bare Ru(0001), C atom (in C8H24N4Ta; bonded to 3 H and N; one of 8 alike) of reacted Ta(NMe2)5 (split into C8H24N4Ta (on Ru) and C2H6N (on Ru)), coverage 0.99 per nm² | r²SCAN on r²SCAN+rVV10 geometries (remark: other products may be lower) | Bader charge on C in the ground state 0.30 e | final-state partial charge on C from Bader analysis, including the charge of the core hole -0.83 e | Bader electrons gained by the adsorbate upon core-hole creation (overestimates the charge transfer) 0.69 | range of initial-state C 1s core-level shifts among like atoms (max − min) 0.49 eV
the gas-phase reaction Rh(acac)(cod) → Rh(CH3)(cod) + CH3C(O)CHCO, acac: acetylacetonate, cod: 1,5-cyclooctadiene | r²SCAN-D4//PBE0-D3(BJ) (remark: the same calculation in ωB97M-V missed its lab check on main-group barriers; the saddle lies below the separated products; a bond opens before this saddle, over an unknown barrier) | Eyring activation enthalpy at 298 K (single step) 158.2 kJ/mol
amorphous oxide with a metal composition of In:Ga:Zn = 3:1:2, O atom (neighbours Ga at 1.85 Å (which has 4 O), In at 2.08 Å (5 O), In at 2.10 Å (6 O); 2.51 Å from the defect) at interstitial H (charge -1; as H on metal; nearest metals In at 1.8 Å, In at 2.1 Å, Zn at 2.6 Å, Ga at 3.1 Å and In at 3.2 Å) | HSE06 on r²SCAN geometries (remark: such values missed their lab check; a learned potential made the glass; usually not the lowest form at this charge) | ¹⁷O NMR quadrupolar coupling parameter C_Q 5.31 MHz | quadrupole asymmetry parameter η 0.17
clean NiAl(110) surface, O atom (in Cl3MoO; bonded to Mo, and to Al of the surface) of reacted MoOCl4 (split into Cl3MoO (on Al and Ni) and Cl (on Al and Ni)), coverage = 1.08/nm2 | r²SCAN ΔSCF on r²SCAN+rVV10 geometries (remark: not checked against measurements; other products may be lower) | O 1s binding energy shift relative to O bonded to Mo in gas-phase MoOCl₄ (work function of the adsorbate-free surface added) -4.14 eV | O 1s initial-state shift vs. Mo-bound O in MoOCl₄(g), adsorbate-free surface work function added -1.51 eV | final-state contribution to the O 1s core-level shift relative to O bonded to Mo in gas-phase MoOCl₄, with the work function of the adsorbate-free surface added -2.63 eV